| formula | space group | theory | shortest Al nearest-neighbour distance [Å] | longest Al–X distance (X = first-shell neighbor) [Å] |
|---|---|---|---|---|
| ordered Al0.125In0.125Ga0.75P0.25As0.75 | Cm | LDA | 2.389 | 2.451 |